First-principles data

According to DFT (PBEsol), an isolated sheet of Ni5 Se2 Si1 has an E_vac − EF of 4.6 eV. At the HSE06 hybrid DFT level, a (110) film of Zr2FeIn (about 9 Å thick (on the ordered crystal's own axes), with Sn for the outermost In) shows an E_vac − EF of 4.0 eV. According to N12, a sheet of CrPd2O6 in C2/m (2 layers) has an E_vac − EF of 7.3 eV. According to HSE06 hybrid DFT, the (110) surface of ScHf4Rh5 in P4/mmm (4.6 Å film) has an E_vac − EF of 3.9 eV. At the r2SCAN meta-GGA level, the (0001) surface of Mg4Zn3 in P63/m (6.9 Å film) shows an E_vac − EF of 3.9 eV. At the r2SCAN meta-GGA level, the (101̄0) face of Co4 Ga3 Zn1 in R3̄m, #166 (3.5 Å slab) (remark: doubtful) shows an E_vac − EF of 4.3 eV. At the optB86b-vdW level, the (101) face of Al3 Ni2 Pd1 in P4/mmm, #123 (11.1 Å slab) shows an E_vac − EF of 4.6 eV. At the r2SCAN meta-GGA level, the (100) face of Cr1 Ni1 P2 Sr1 in I4̄m2, #119 (11.4 Å slab) (remark: doubtful) shows an E_vac − EF of 4.0 eV.